Calculated properties

amorphous In-Ga-Zn oxide (In:Ga:Zn = 1:4:1), O atom (bonded to 1 In and 2 Ga; 3.35 Å from the defect) at interstitial H (charge -1; as H on metal; nearest metals Ga at 1.6 Å, Zn at 2.7 Å, Ga at 3.1 Å, Ga at 3.2 Å and Zn at 3.3 Å); DFT-r2SCAN (remark: such values missed their lab check; a learned potential made the glass; usually not the lowest form at this charge); C_Q(¹⁷O) 4.39 MHz; asymmetry parameter of the nuclear quadrupole interaction 0.65
amorphous In-Ga oxide (In:Ga = 1:5), O atom (neighbours Ga at 1.93 Å (which has 4 O), Ga at 1.96 Å (4 O), Ga at 2.00 Å (5 O); 1.98 Å from the defect) at an O vacancy (charge +2; the missing O was bonded to 3 Ga; nearest metals Ga at 1.8 Å, Ga at 2.0 Å, Ga at 2.3 Å, Ga at 2.5 Å and Ga at 3.2 Å); HSE06 on r2SCAN geometries (remark: such values missed their lab check; a learned potential made the glass; includes a lasting rearrangement of the glass); C_Q(¹⁷O) 4.90 MHz; asymmetry parameter of the nuclear quadrupole interaction 0.85
amorphous Ga-Zn oxide (Ga:Zn = 1:5), O atom (bonded to 4 Zn; 3.26 Å from the defect) at interstitial H (charge -1; as H on metal; nearest metals Zn at 1.7 Å, Zn at 1.7 Å, Ga at 2.9 Å, Zn at 3.2 Å and Zn at 3.2 Å); LAK on r2SCAN geometries (remark: such values missed their lab check; a learned potential made the glass; usually not the lowest form at this charge); C_Q(¹⁷O) -1.80 MHz
a-In-Zn-O (cation ratio In:Zn = 1:2), O atom (bonded to 2 In and 1 Zn at 1.93 to 2.10 Å), defect-free, quenched sample 4; DFT-r2SCAN (remark: such values missed their lab check; a learned potential made the glass); C_Q(¹⁷O) 3.10 MHz; asymmetry parameter of the nuclear quadrupole interaction 0.37
amorphous In-Zn oxide (In:Zn = 1:1), O atom (bonded to 4 In; 3.17 Å from the defect) at an O vacancy holding one H (charge +1; as H on metal; the missing O was bonded to 3 In and 1 Zn; nearest metals Zn at 1.8 Å, In at 2.2 Å, In at 2.3 Å, In at 2.8 Å and In at 2.9 Å); LAK on r2SCAN geometries (remark: such values missed their lab check; a learned potential made the glass); C_Q(¹⁷O) -3.34 MHz
amorphous In-Ga-Zn oxide (In:Ga:Zn = 5:1:3), O atom (bonded to 2 In and 1 Ga at 1.82 to 2.19 Å), defect-free, quenched sample 5; HSE06 on r2SCAN geometries (remark: such values missed their lab check; a learned potential made the glass); C_Q(¹⁷O) 2.93 MHz
a-In-Zn-O (cation ratio In:Zn = 5:1), O atom (bonded to 3 In and 1 Zn at 2.12 to 2.32 Å), defect-free, quenched sample 7; HSE06 on r2SCAN geometries (remark: such values missed their lab check; a learned potential made the glass); C_Q(¹⁷O) 3.91 MHz
amorphous In-Ga-Zn-O (In:Ga:Zn = 2:1:3), O atom (bonded to 1 In and 3 Zn; 1.91 Å from the defect) at interstitial H (charge +1; as a hydroxyl; nearest metals Zn at 2.4 Å, Zn at 2.4 Å, In at 2.5 Å, In at 2.6 Å and In at 2.7 Å); DFT-r2SCAN (remark: such values missed their lab check; a learned potential made the glass); C_Q(¹⁷O) -3.58 MHz; asymmetry parameter of the nuclear quadrupole interaction 0.57
amorphous In-Zn oxide (In:Zn = 2:1), O atom (bonded to 3 In; 2.75 Å from the defect) at an O vacancy holding one H (charge -1; as H on metal; the missing O was bonded to 3 In; nearest metals In at 1.7 Å, In at 2.3 Å, In at 2.5 Å, In at 3.0 Å and In at 3.0 Å); LAK on r2SCAN geometries (remark: such values missed their lab check; a learned potential made the glass; the structure isn't a minimum in HSE06; it may ionize in a larger cell; metals trap two of the electrons, and in HSE06 such forms are almost never as stable as charge +1); C_Q(¹⁷O) 4.92 MHz
Ga2O3 (amorphous), O atom (bonded to 3 Ga; 3.33 Å from the defect) at an O vacancy holding one H (charge -1; as H on metal; the missing O was bonded to 3 Ga; nearest metals Ga at 2.0 Å, Ga at 2.0 Å, Ga at 2.6 Å, Ga at 2.7 Å and Ga at 3.0 Å); HSE06 on r2SCAN geometries (remark: such values missed their lab check; a learned potential made the glass; metals trap two of the electrons); C_Q(¹⁷O) 5.10 MHz
amorphous In-Ga-Zn-O (In:Ga:Zn = 10:1:1), O atom (bonded to 3 In at 2.04 to 2.11 Å), defect-free, quenched sample 6; DFT-r2SCAN (remark: such values missed their lab check; a learned potential made the glass); C_Q(¹⁷O) 5.53 MHz; asymmetry parameter of the nuclear quadrupole interaction 0.32
a-Ga-Zn-O (cation ratio Ga:Zn = 2:1), O atom (bonded to 3 Ga; 3.95 Å from the defect) at interstitial H (charge +1; as a hydroxyl; nearest metals Zn at 2.3 Å, Ga at 2.4 Å, Zn at 2.5 Å, Ga at 2.7 Å and Ga at 3.2 Å); DFT-r2SCAN (remark: such values missed their lab check; a learned potential made the glass; includes a lasting rearrangement of the glass); C_Q(¹⁷O) 6.47 MHz; asymmetry parameter of the nuclear quadrupole interaction 0.23
amorphous In-Ga-Zn-O (In:Ga:Zn = 3:1:1), O atom (bonded to 2 In, 1 Ga and 1 Zn at 1.97 to 2.35 Å), defect-free, quenched sample 6; DFT-r2SCAN (remark: such values missed their lab check; a learned potential made the glass); C_Q(¹⁷O) -4.17 MHz; asymmetry parameter of the nuclear quadrupole interaction 0.70
a-In-Ga-O (cation ratio In:Ga = 1:1), O atom (bonded to 1 In and 2 Ga; 3.56 Å from the defect) at interstitial H (charge -1; as a hydroxyl; nearest metals Ga at 2.4 Å, In at 2.7 Å, In at 2.8 Å, Ga at 3.0 Å and Ga at 3.1 Å); HSE06 on r2SCAN geometries (remark: such values missed their lab check; a learned potential made the glass; it may ionize in a larger cell; metals trap two of the electrons, and in HSE06 such forms are almost never as stable as charge +1); C_Q(¹⁷O) 4.75 MHz
amorphous In-Ga-Zn-O (In:Ga:Zn = 1:2:1), O atom (bonded to 1 In, 1 Ga and 1 Zn; 3.75 Å from the defect) at interstitial H (charge -1; as a hydroxyl; nearest metals Zn at 2.2 Å, Ga at 2.2 Å, In at 2.7 Å, Zn at 2.8 Å and Ga at 3.1 Å); DFT-r2SCAN (remark: such values missed their lab check; a learned potential made the glass; metals trap two of the electrons, and in HSE06 such forms are almost never as stable as charge +1); C_Q(¹⁷O) 4.02 MHz; asymmetry parameter of the nuclear quadrupole interaction 0.60
amorphous In-Ga-Zn-O (In:Ga:Zn = 4:2:3), O atom (bonded to 2 In, 1 Ga and 1 Zn; 3.65 Å from the defect) at an O vacancy holding one H (charge -1; as H on metal; the missing O was bonded to 1 In, 1 Ga and 2 Zn; nearest metals Zn at 1.6 Å, Ga at 1.7 Å, Zn at 2.0 Å, In at 2.6 Å and Zn at 3.2 Å); DFT-r2SCAN (remark: such values missed their lab check; a learned potential made the glass; it may ionize in a larger cell; metals trap two of the electrons, and in HSE06 such forms are almost never as stable as charge +1); C_Q(¹⁷O) -2.62 MHz; asymmetry parameter of the nuclear quadrupole interaction 0.80
amorphous In-Ga-Zn oxide (In:Ga:Zn = 2:3:1), O atom (bonded to 2 Ga and 1 Zn; 3.69 Å from the defect) at an O vacancy (charge +2; the missing O was bonded to 2 Ga and 1 Zn; nearest metals Ga at 2.0 Å, Zn at 2.1 Å, Zn at 2.7 Å, Ga at 3.2 Å and Ga at 3.2 Å); HSE06 on r2SCAN geometries (remark: such values missed their lab check; a learned potential made the glass; includes a lasting rearrangement of the glass); C_Q(¹⁷O) 3.92 MHz
a-Ga-Zn-O (cation ratio Ga:Zn = 1:1), O atom (bonded to 1 Ga and 2 Zn; 3.29 Å from the defect) at interstitial H (charge -1; as a hydroxyl; nearest metals Ga at 2.4 Å, Ga at 2.6 Å, Zn at 2.7 Å, Ga at 2.8 Å and Ga at 2.8 Å); LAK on r2SCAN geometries (remark: such values missed their lab check; a learned potential made the glass; metals trap two of the electrons); C_Q(¹⁷O) 5.96 MHz
a-Ga-Zn-O (cation ratio Ga:Zn = 1:2), O atom (bonded to 2 Ga and 2 Zn; 2.75 Å from the defect) at an O vacancy (charge 0; the missing O was bonded to 1 Ga and 2 Zn; nearest metals Ga at 1.5 Å, Zn at 1.5 Å, Zn at 1.9 Å, Ga at 3.0 Å and Zn at 3.3 Å); HSE06 on r2SCAN geometries (remark: such values missed their lab check; a learned potential made the glass); C_Q(¹⁷O) 2.88 MHz
a-In-Ga-O (cation ratio In:Ga = 3:1), O atom (bonded to 2 In and 1 Ga at 1.82 to 2.13 Å), defect-free, quenched sample 7; DFT-r2SCAN (remark: such values missed their lab check; a learned potential made the glass); C_Q(¹⁷O) 5.39 MHz; asymmetry parameter of the nuclear quadrupole interaction 0.36
amorphous In-Ga-Zn-O (In:Ga:Zn = 4:1:1), O atom (bonded to 2 In and 1 Ga; 2.79 Å from the defect) at an O vacancy holding one H (charge -1; as H on metal; the missing O was bonded to 1 In and 2 Ga; nearest metals Ga at 1.6 Å, In at 1.7 Å, Ga at 2.1 Å, In at 3.5 Å and In at 3.6 Å); LAK on r2SCAN geometries (remark: such values missed their lab check; a learned potential made the glass; it may ionize in a larger cell; metals trap two of the electrons, and in HSE06 such forms are almost never as stable as charge +1); C_Q(¹⁷O) 3.26 MHz
amorphous In-Ga-Zn-O (In:Ga:Zn = 1:1:4), O atom (neighbours Zn at 1.92 Å (which has 4 O), Zn at 2.04 Å (4 O), Ga at 2.08 Å (4 O), In at 2.12 Å (5 O); 2.49 Å from the defect) at an O vacancy (charge 0; the missing O was bonded to 2 Ga and 2 Zn; nearest metals Ga at 1.5 Å, Ga at 1.6 Å, Zn at 2.5 Å, Zn at 2.8 Å and Zn at 3.3 Å); HSE06 on r2SCAN geometries (remark: such values missed their lab check; a learned potential made the glass; includes a lasting rearrangement of the glass); C_Q(¹⁷O) 1.72 MHz; asymmetry parameter of the nuclear quadrupole interaction 0.45
amorphous In-Ga-Zn-O (In:Ga:Zn = 5:1:6), O atom (bonded to 1 In, 1 Ga and 1 Zn; 3.14 Å from the defect) at an O vacancy (charge +2; the missing O was bonded to 2 In and 1 Ga; nearest metals Ga at 1.8 Å, In at 2.4 Å, In at 2.6 Å, Zn at 3.2 Å and In at 3.5 Å); LAK on r2SCAN geometries (remark: such values missed their lab check; a learned potential made the glass); C_Q(¹⁷O) 4.14 MHz
a-In-Zn-O (cation ratio In:Zn = 1:3), O atom (bonded to 1 In and 3 Zn; 2.62 Å from the defect) at an O vacancy holding one H (charge +1; as H on metal; the missing O was bonded to 1 In and 3 Zn; nearest metals In at 1.8 Å, Zn at 2.1 Å, Zn at 2.2 Å, Zn at 2.2 Å and In at 3.3 Å); LAK on r2SCAN geometries (remark: such values missed their lab check; a learned potential made the glass); C_Q(¹⁷O) -1.41 MHz